Simulation summary

When monoclinic In5ZnPd6 (010) (C2/m) (13.7 Å thin film) is calculated with PBEsol (remark: doubtful: the k-mesh, or the interpolation on it, may be too coarse), the electronic density of states near the Fermi level (within about 0.2 eV) is 0.405 states/eV per atom.

When a Br_F center in tetragonal FeKFCl2 (P4/mmm) (1-in-6 replacement) is calculated with HSE06, the calculated energy gap between occupied and unoccupied states is 3.744 eV, the M_tot per cell is 0.000 Bohr magnetons and the largest on-site spin moment is 3.554 Bohr magnetons.

We ran PBEsol on cubic MoNb2Ti (F-43m) and found that its K0 is 185 GPa.

We ran sX-LDA on a Cd_Mg center in tetragonal Ga2MgTe4 (I-4) (1-in-5 replacement) and found that its calculated widest band gap in the vicinity of the Fermi level is 1.924 eV and its calculated energy gap between occupied and unoccupied states is 1.924 eV.

We ran optPBE-vdW on the (001) surface of NiAu (P4/nmm) (20.8 Å film) (remark: doubtful: it includes the strain energy of another functional's geometry) and found that its γ_surf is 0.91 J/m^2.

We ran N12 on tetragonal GaPdY2 (P4/mmm) (remark: doubtful: it includes the strain energy of another functional's geometry) and found that its enthalpy of formation is -0.72 eV/atom.

We ran PBEsol on a Mo_Fe center in rhombohedral FeNb3Zr2 (R-3m) (1-in-4 replacement) and found that its electronic density of states near the Fermi level (within about 0.4 eV) is 0.990 states/eV per atom.

We ran PET-OMat-S (machine-learned potential) on a neutral Sc vacancy (14-fold site) in Sc4Au3Ge (R-3m) (32-atom cell, from the pure elements) and found that its formation enthalpy is 1.59 eV.

We ran r2SCAN-L on a neutral Pt-on-Nb antisite (site 2 of 6) in Nb14RuPt (Cmmm) (32-atom cell, from the pure elements) (remark: doubtful: it includes the strain energy of another functional's geometry) and found that its formation enthalpy is -1.48 eV.

When a Bi_Ti center in monoclinic Ta2TiMgO8 (C2) (1-in-4 replacement) is calculated with r2SCAN, the M_tot per cell is 1 Bohr magnetons and the largest on-site spin moment is 0.162 Bohr magnetons.

When the (11-20) surface of CrRu3 (P-6m2) (8.0 Å film) is calculated with r2SCAN, the electronic density of states near the Fermi level (within about 0.2 eV) is 1.059 states/eV per atom.

When tetragonal Au8Sb (100) (I4/mmm) (8.9 Å thin film) is calculated with HSE06, the calculated band gap Eg is 0.00 eV.